formula	symmetry	case	functional	remark	result
diffusion of the interstitial O along the (103)[010] symmetric tilt grain boundary in C11b MoSi2	-	-	r2SCAN meta-GGA	not checked against measurements	migration barrier along [010] 0.65 eV; migration barrier along [-301] 1.94 eV; lowest-direction migration energy relative to bulk -0.21 eV; migration barrier in the easiest direction minus the bulk's, plus the segregation energy -1.47 eV
MoP	P-6m2	Si migration by the interstitial mechanism	optB86b-vdW on r2SCAN geometries	not checked against measurements	migration energy along [001] 0.86 eV; barrier to long-range 3D migration 1.23 eV; dissolution energy of Si at the rate-limiting saddle point (reference: bulk silicon) 5.61 eV
niobium(IV) carbide	Fm-3m	vacancy-mediated Pd diffusion, C-site substitutional–vacancy pair, vacancy also on the C site	RPBE on r2SCAN geometries	not checked against measurements; the ideal crystal is unstable in this method; activation energies built on it missed their lab check	barrier to long-range 3D migration 2.82 eV; E_saddle,max (solute hops) − E_min (solute–vacancy pair) 2.35 eV
niobium mononitride	P-6m2	vacancy-mediated Mn diffusion, Nb-site substitutional–vacancy pair, vacancy also on the Nb site	r2SCAN meta-GGA	not checked against measurements; activation energies built on it missed their lab check	migration energy in the (001) plane 2.56 eV; upper-bound activation energy for migration in three dimensions 3.48 eV; E_saddle,max (solute hops) − E_min (solute–vacancy pair) 1.55 eV
TiTaN2	I41/amd	interstitial Ag diffusion, ordered phase of the alloy	HSE06 on r2SCAN geometries	not checked against measurements; a hybrid on so coarse a k-mesh is unreliable in a metal	migration energy along [100] 1.30 eV
VN	P-6m2	Be migration by the vacancy mechanism, on N's site, paired with a vacancy of N	r2SCAN meta-GGA	not checked against measurements; a structure wasn't relaxed in its final electronic state; activation energies built on it missed their lab check	migration energy in the (001) plane 3.32 eV; upper-bound activation energy for migration in three dimensions 3.92 eV; E_saddle,max (solute hops) − E_min (solute–vacancy pair) 2.31 eV
ScAl	Pm-3m	vacancy-mediated Zr diffusion, Sc-site substitutional–vacancy pair, vacancy also on the Sc site	PBEsol on r2SCAN geometries	not checked against measurements; the whole cell distorts, so it may depend on the cell's size; activation energies built on it missed their lab check	barrier to long-range 3D migration 1.72 eV; E_saddle,max (solute hops) − E_min (solute–vacancy pair) 1.72 eV
ditantalum carbide	P-3m1	vacancy-mediated Zr diffusion, Ta-site substitutional–vacancy pair, vacancy also on the Ta site	r2SCAN meta-GGA	not checked against measurements; activation energies built on it missed their lab check	migration energy in the (001) plane 3.58 eV; upper-bound activation energy for migration in three dimensions 6.22 eV; E_saddle,max (solute hops) − E_min (solute–vacancy pair) 3.58 eV
diffusion of the interstitial N along the coincidence interface of NiAl(110) with Ru(0001)	-	8:15 surface unit cells, twist angle 30°, in-plane strain in Ru of -0.2% and -2.2%	r2SCAN meta-GGA	this method missed its lab check; an idealized interface	migration barrier along [001] 1.50 eV; migration barrier along [1-10] 1.17 eV; lowest-direction migration energy relative to bulk 0.63 eV; migration barrier in the easiest direction minus the bulk's, plus the segregation energy -0.41 eV
diffusion of the Ni self-interstitial in bulk Pnma NiSi	-	-	RPBE	the same calculation in r2SCAN missed its lab check; a path might leave an antisite behind	migration activation energy 1.87 eV
diffusion of the pair of substitutional Ru and a vacancy on Al sites in bulk θ-CuAl2	-	-	r2SCAN meta-GGA	not checked against measurements	migration activation energy 1.18 eV
rock-salt tantalum monocarbide	-	diffusion of Ta-site Ni via Ta vacancies, path: the lowest for long-range travel	RPBE	not checked against measurements	migration barrier E_m 3.60 eV
ZrC	Fm-3m	Co migration by the vacancy mechanism, on Zr's site, paired with a vacancy of Zr	r2SCAN meta-GGA	not checked against measurements; a lower path may be missing; activation energies built on it missed their lab check	barrier to long-range 3D migration 4.46 eV; E_saddle,max (solute hops) − E_min (solute–vacancy pair) 4.46 eV
titanium diboride	P6/mmm	interstitial Fe diffusion	r2SCAN meta-GGA	not checked against measurements	migration energy in the (001) plane 0.22 eV; barrier to long-range 3D migration 2.07 eV
zirconium disilicide	Cmcm	vacancy-mediated Co diffusion, on Zr's site, paired with a Zr vacancy, axes c < a < b	RPBE on r2SCAN geometries	not checked against measurements; activation energies built on it missed their lab check	migration energy along [100] 3.45 eV; upper-bound migration barrier for diffusion in the (010) plane 3.57 eV; upper-bound activation energy for migration in three dimensions 4.90 eV; E_saddle,max (solute hops) − E_min (solute–vacancy pair) 2.40 eV
tantalum mononitride	P-62m	interstitial Pt diffusion	optB86b-vdW on r2SCAN geometries	not checked against measurements	migration energy along [001] 3.07 eV; upper-bound activation energy for migration in three dimensions 3.89 eV; energy of the true interstitial relative to the lowest-energy configuration, in which it occupies a host site 1.75 eV; direct interstitial hopping barrier (no intermediate substitutional configuration) 1.90 eV
trimolybdenum silicide	Pm-3n	interstitial Ga diffusion	RPBE on r2SCAN geometries	not checked against measurements	barrier to long-range 3D migration 1.16 eV; dissolution energy of Ga at the rate-limiting saddle point (reference: bulk gallium) 7.05 eV
c-boron monoarsenide	-	interstitial Hf diffusion, path: the lowest for long-range travel, charge +2	HSE06 hybrid DFT	not checked against measurements	migration barrier E_m 2.45 eV; activation volume for migration (positive when the barrier increases with pressure) 3.0 Å3; rate of change of the diffusion barrier with equibiaxial tensile strain in the (001) plane, lowest value over orientations -67 meV/%; highest slope of migration energy vs. tensile biaxial strain in the (001) plane among hop orientations 10 meV/%; min. dE_m/dε over orientations (uniaxial stress ∥ [110], tensile ε > 0) -215 meV/%; maximum strain derivative of the migration barrier over orientations, uniaxial stress along [110] (tensile strain positive) 149 meV/%
Ir	Fm-3m	K migration by the vacancy mechanism, on Ir's site, paired with a vacancy of Ir	PBEsol on r2SCAN geometries	not checked against measurements	barrier to long-range 3D migration 2.67 eV; E_saddle,max (solute hops) − E_min (solute–vacancy pair) 0.13 eV; E_b(solute–vacancy), with E_b > 0 for attraction 0.69 eV
tantalum disilicide	P6222	vacancy-mediated Re diffusion, Ta-site substitutional–vacancy pair, vacancy also on the Ta site	PBEsol on r2SCAN geometries	not checked against measurements; an upper bound; activation energies built on it missed their lab check	migration energy along [001] 5.82 eV; upper-bound activation energy for migration in three dimensions 6.00 eV; E_saddle,max (solute hops) − E_min (solute–vacancy pair) 5.65 eV
transport of a substitutional Mg atom with an accompanying vacancy on the Al sublattice along the Σ3 (111)[1-10] symmetric tilt grain boundary of CsCl-prototype IrAl	-	-	r2SCAN meta-GGA	not checked against measurements	migration barrier along [1-10] 1.48 eV; migration barrier along [11-2] 1.48 eV; lowest-direction migration energy relative to bulk -1.40 eV; migration barrier in the easiest direction minus the bulk's, plus the segregation energy 0.31 eV
dimolybdenum nitride	I41/amd	interstitial Re diffusion	r2SCAN meta-GGA	not checked against measurements; the host's order may not be its lowest; the perfect host can distort, which makes this less sure; the ideal crystal is unstable in this method; a lower, disordered structure isn't counted	barrier to long-range 3D migration 0.81 eV; dissolution energy of Re at the rate-limiting saddle point (reference: bulk rhenium) 7.38 eV
diffusion of the pair of substitutional Cu and a vacancy on Si sites along the Σ11 (113)[1-10] symmetric tilt grain boundary in fluorite NiSi2	-	-	r2SCAN meta-GGA	not checked against measurements	migration barrier along [1-10] 1.34 eV; migration barrier along [33-2] 2.07 eV; lowest-direction migration energy relative to bulk -0.30 eV; migration barrier in the easiest direction minus the bulk's, plus the segregation energy 0.09 eV
titanium monosilicide	Pnma	interstitial Cu diffusion, setting with b shortest and a longest	optB86b-vdW on r2SCAN geometries	not checked against measurements	migration energy along [010] 2.06 eV; barrier to long-range 3D migration 2.42 eV; dissolution energy of Cu at the rate-limiting saddle point (reference: bulk copper) 4.61 eV
transport of a substitutional S atom with an accompanying vacancy on the Al sublattice along the Σ3 (112)[1-10] symmetric tilt grain boundary of CsCl-prototype NiAl	-	-	RPBE	not checked against measurements; may depend on the cell's width; the defect's lowest form includes an antisite, and might come apart; a path might leave an antisite behind; a lower path may exist	migration barrier along [1-10] 1.73 eV; migration barrier along [11-1] 1.88 eV; lowest-direction migration energy relative to bulk -0.20 eV; migration barrier in the easiest direction minus the bulk's, plus the segregation energy -0.78 eV
diffusion of the pair of substitutional Cl and a vacancy on Si sites in bulk C54 TiSi2	-	-	RPBE	the same calculation in r2SCAN missed its lab check	migration activation energy 1.13 eV
tungsten monocarbide	P-6m2	vacancy-mediated Rh diffusion, C-site substitutional–vacancy pair, vacancy also on the C site	RPBE on r2SCAN geometries	not checked against measurements; an upper bound; activation energies built on it missed their lab check	migration energy in the (001) plane 3.57 eV; upper-bound activation energy for migration in three dimensions 4.77 eV; E_saddle,max (solute hops) − E_min (solute–vacancy pair) 1.16 eV
tantalum diboride	P6/mmm	vacancy-mediated Mg diffusion, Ta-site substitutional–vacancy pair, vacancy also on the Ta site	PBEsol on r2SCAN geometries	not checked against measurements; a structure wasn't relaxed in its final electronic state; activation energies built on it missed their lab check	migration energy in the (001) plane 6.74 eV; upper-bound activation energy for migration in three dimensions 8.99 eV; E_saddle,max (solute hops) − E_min (solute–vacancy pair) 3.00 eV
niobium diboride	P6/mmm	vacancy-mediated Mo diffusion, Nb-site substitutional–vacancy pair, vacancy also on the Nb site	optB86b-vdW on r2SCAN geometries	not checked against measurements; activation energies built on it missed their lab check	migration energy in the (001) plane 5.56 eV; upper-bound activation energy for migration in three dimensions 8.25 eV; E_saddle,max (solute hops) − E_min (solute–vacancy pair) 5.09 eV
elemental silver	Fm-3m	vacancy-mediated Al diffusion, Ag-site substitutional–vacancy pair, vacancy also on the Ag site	r2SCAN meta-GGA	not checked against measurements	barrier to long-range 3D migration 0.51 eV; E_saddle,max (solute hops) − E_min (solute–vacancy pair) 0.51 eV; E_b(solute–vacancy), with E_b > 0 for attraction 0.04 eV
diffusion of the pair of substitutional P and a vacancy on Al sites along the coincidence interface of Al3Sc(111) with Ta-terminated WC-type TaN(0001)	-	coincidence-site match of 1:4 surface cells, θ = 0°, TaN strain -1.6%, -1.6%	RPBE	the same calculation in r2SCAN missed its lab check; an idealized interface	migration barrier along [10-1] 1.02 eV; migration barrier along [-12-1] 1.02 eV; lowest-direction migration energy relative to bulk -0.07 eV; migration barrier in the easiest direction minus the bulk's, plus the segregation energy -0.15 eV
rhombohedral lanthanum aluminum oxide	-	interstitial Mn diffusion, path: the lowest for long-range travel along one line, charge 0	HSE06 hybrid DFT	not checked against measurements	migration barrier E_m 2.16 eV